Simulation summary

Crystal; Case; Theory; Remark; Result
non-crystalline In-Ga oxide of metal composition In:Ga = 1:5; "O atom (bonded to 3 Ga; 3.18 Å from the defect) at an O vacancy holding one H (charge -1; as H on metal; the missing O was bonded to 3 Ga; nearest metals Ga at 2.1 Å, Ga at 2.2 Å, Ga at 2.3 Å, Ga at 3.1 Å and Ga at 3.7 Å)"; HSE06 on r²SCAN geometries; "such values missed their lab check; a learned potential made the glass; metals trap two of the electrons, and in HSE06 such forms are almost never as stable as charge +1; includes a lasting rearrangement of the glass"; oxygen-17 quadrupolar coupling C_Q 5.02 MHz
amorphous In-Zn oxide (In:Zn = 5:1); "In atom (bonded to 4 O; 3.71 Å from the defect) at an O vacancy holding one H (charge +1; as H on metal; the missing O was bonded to 3 In; nearest metals In at 2.1 Å, In at 2.3 Å, In at 2.5 Å, In at 3.1 Å and In at 3.2 Å)"; r2SCAN; "not checked against measurements; a learned potential made the glass; without the cell's charged background, about 0.2 eV higher per unit of positive charge; with the core hole its sign may differ"; "In 1s XPS binding energy shift (initial-state approximation) referenced to the mean of all In sites in the defect-free film -0.22 eV; change in the atom's initial-state In 1s binding energy on introducing the defect -0.04 eV"
polar orthorhombic (Pca21) Hf0.5Zr0.5O2 with Zn on 3.12% of the cation sites and compensating vacancies on 1.56% of the O sites; stress-free, one quasi-random Zr16Hf15ZnO63 cell, uniform polarization reversal with oxygen crossing the cation planes, through Pbcm; r2SCAN; not checked against measurements; "ΔEsw (switching barrier) 153.0 meV per formula unit; total energy change on polarization reversal with the dopant configuration frozen 0.8 meV per formula unit; ½ΔP on switching, c-axis component 67.8 μC/cm2"
the gas-phase reaction Ge(iPr)4 → GeH(iPr)3 + propene; -; PBE0-D3(BJ); not checked against measurements; "reaction enthalpy change, ΔH_rxn (298 K) 104.4 kJ mol⁻¹; ΔS(298 K, 1 bar) for the reaction 199 J/(mol K)"